{"compound": "cubic BAs", "space_group": "F-43m", "method": "an optimally tuned hybrid (PBE-based)", "tuned share of exact exchange at short range [%]": 23.9, "spread of the Wannier function that it's tuned on [Å²]": 2.96}